{"formula": "Ac2BiIrO8", "sg": "P-1", "xc": "r2SCAN", "field gradient Vzz (Ir) [×10²¹ V/m²]": -7.53, "field gradient's asymmetry (Ir)": 0.63, "quadrupole coupling size (Ir) [MHz]": 149, "highest NQR line (Ir) [MHz]": 79.1}
{"formula": "MnAu₄Al₂", "sg": "I4/mmm", "xc": "r2SCAN", "field gradient Vzz (Au) [×10²¹ V/m²]": 10.3, "field gradient's asymmetry (Au)": 0.24}
{"formula": "SrCa₃Zn", "sg": "P2₁/m", "xc": "r2SCAN", "field gradient Vzz (Sr) [×10²¹ V/m²]": -2.29, "field gradient's asymmetry (Sr)": 0.38, "quadrupole coupling size (Sr) [MHz]": 16.9, "highest NQR line (Sr) [MHz]": 2.79, "field gradient Vzz (Zn) [×10²¹ V/m²]": 2.35, "field gradient's asymmetry (Zn)": 0.95}
{"formula": "CaMg₉Au₂", "sg": "I4₁/amd", "xc": "r2SCAN", "field gradient Vzz (Au) [×10²¹ V/m²]": 10.1, "field gradient's asymmetry (Au)": 0.42}
{"formula": "KHg₂RhCl₈", "sg": "P-1", "xc": "r2SCAN+rVV10", "field gradient Vzz (Hg) [×10²¹ V/m²]": -26.9, "field gradient's asymmetry (Hg)": 0.76}
{"formula": "Ba2Pt5Si", "sg": "I4mm", "xc": "r2SCAN", "field gradient Vzz (Si) [×10²¹ V/m²]": 0.01}
{"formula": "Mg₂IrAl₃", "sg": "P6₃/mmc", "xc": "r2SCAN", "field gradient Vzz (Ir) [×10²¹ V/m²]": -19.2, "field gradient's asymmetry (Ir)": 0.00}
{"formula": "SrCaHgAs₂", "sg": "Cmc2₁", "xc": "r2SCAN+rVV10", "field gradient Vzz (Hg) [×10²¹ V/m²]": 18.6, "field gradient's asymmetry (Hg)": 0.28, "quadrupole coupling size (Hg) [MHz]": 174, "highest NQR line (Hg) [MHz]": 88.3}
{"formula": "SrIrAuGa₂", "sg": "P4/nmm", "xc": "r2SCAN", "field gradient Vzz (Ir) [×10²¹ V/m²]": -6.93, "field gradient's asymmetry (Ir)": 0.00}
{"formula": "Mg2Hf2Ir3", "sg": "R-3m", "xc": "r2SCAN", "field gradient Vzz (Hf) [×10²¹ V/m²]": 21.2}
{"formula": "RuRh₂Pt", "sg": "P4/mmm", "xc": "r2SCAN", "field gradient Vzz (Pt) [×10²¹ V/m²]": 5.42, "field gradient's asymmetry (Pt)": 0.00}
{"formula": "HfTiAgAu", "sg": "P4mm", "xc": "r2SCAN", "field gradient Vzz (Hf) [×10²¹ V/m²]": 10.5, "quadrupole coupling size (Hf) [MHz]": 860, "highest NQR line (Hf) [MHz]": 184}